| formula | symmetry | system | theory | remark | result | lab value |
|---|---|---|---|---|---|---|
| RbK5AsBi | P-6m2, No. 187 | - | MACE-MPA-0 (machine-learned potential) | - | θD from elastic constants 127.2 K | - |
| Ca2AlGeAs | P21/m | (010) surface, 12.7 Å film | PBEsol | - | electron affinity (EA) 3.27 eV | - |
| (10-10) Mg3TiRh4 surface | R-3m, No. 166 | 3.8 Å thick film | HSE06 | doubtful | N(E) within ~0.2 eV of EF 0.368 states/eV per atom | - |
| HgS (mercuric sulfide) | P4_2/mnm, No. 136 | (001) surface plane, 12.5 Å thick film | HSE06 | - | theoretical band-gap energy 1.33 eV | bulk HgS (phase not stated): band gap = 2.0 eV (pigment vermilion) |
| LiBeAs | P63mc | (11-20) surface, 5.8 Å film | PBEsol+D3(BJ) | - | electron affinity (EA) 3.74 eV | - |
| (100) Nb5Pd2 surface | I4/mmm, No. 139 | 8.2 Å thick film | r2SCAN | - | N(E) within ~0.2 eV of EF 1.005 states/eV per atom | - |
| GeS2 (germanium(IV) sulfide) | P4_2/nmc, No. 137 | Se_{S} defect, substituted fraction x = 1/16 | DD-r²SCANH | - | theoretical width of the largest electronic gap close to EF 2.372 eV; theoretical energy gap between occupied and unoccupied states 2.372 eV | undoped GeS2 (amorphous, glass): optical gap = 3.2 eV (approximate) |
| TaNiGe | Pnma, No. 62 | - | r2SCAN | - | heat of formation -0.45 eV per atom | - |
| Cs2ThBr5I | I4mm | neutral Br vacancy (3-fold site), 36-atom cell | LDA | - | cell spin magnetic moment 1.003 μ_B; highest spin magnetic moment among all atomic sites 0.352 μ_B | - |
| M-yttrium niobate | - | Ru_{Nb} defect, substituted fraction x = 1/4 | HSE06 | - | theoretical energy gap between occupied and unoccupied states 1.947 eV; cell spin magnetic moment 1 μ_B; highest spin magnetic moment among all atomic sites 0.677 μ_B | - |
| HfNi8 | I4/mmm, No. 139 | - | HSE06 | - | magnetization M 0.47 μB per atom | - |
| (110) RuPtNi2Al4 surface | P4mm, No. 99 | 10.6 Å thick film | r2SCAN | - | theoretical band-gap energy 0.00 eV | - |
| tr6-calcium disilicide | - | Sr_{Ca} defect, substituted fraction x = 1/8 | r2SCAN | - | substitutional energy 0.14 eV | - |
| (001) BaPt4In6 surface | I-42m, No. 121 | 14.9 Å thick film | mBEEF | - | work function Φ 4.07 eV | - |
| Sc2NS | P63/mmc | - | PET-MAD-S 1.6 (machine-learned potential) | - | cell volume per atom 14.2 Å3/atom | - |
| (101) YB2C2 surface | I4/mcm, No. 140 | 6.4 Å thick film | PBEsol | - | work function Φ 3.28 eV | - |
| (010) SrSnS2 surface | P2_1/m, No. 11 | 6.2 Å thick film | HSE12s | - | ionization potential (IP) 4.72 eV | - |
| InGa5PAs5 | P2, No. 3 | Cd_{Ga} defect (site 2 of 3), substituted fraction x = 1/10 | vdW-DF-C09 | doubtful: it includes the strain energy of another functional's geometry | substitutional energy 1.09 eV | - |
| Hf6Te7Se5 | Pm, No. 6 | - | r²SCAN+D3(BJ) | - | N(E) within ~0.4 eV of EF 0.147 states/eV per atom; enthalpy of mixing ΔH_mix from the R-3m end members HfSe2 and HfTe2 12.26 meV per atom | - |
| (100) U2TlSe6 surface | Immm, No. 71 | 3.9 Å thick film | PBEsol+SOC | - | N(E) within ~0.2 eV of EF 1.184 states/eV per atom; highest spin magnetic moment among all atomic sites 1.695 μ_B; maximum absolute site-resolved orbital moment m_orb 1.544 μ_B | - |
| CaTcF6 | Fm-3m, No. 225 | - | r2SCAN | - | cell volume per atom 18.2 Å3/atom | - |
| (100) SrRhBi surface | P2_1/m, No. 11 | 10.9 Å thick film | r2SCAN | - | ⟨dNN⟩ 2.782 Å; vertical distance between the film's topmost and bottommost nuclei 8.291 Å; smallest interatomic separation 2.699 Å | - |
| (11-20) Hf4GePN2 surface | P-6m2, No. 187 | 4.9 Å thick film | PBEsol | - | N(E) within ~0.2 eV of EF 0.373 states/eV per atom | - |
| wurtzite-stannite Cu2HgSiS4 | - | Sn_{Si} defect, substituted fraction x = 1/4 | PBEsol | - | substitutional energy 1.07 eV | - |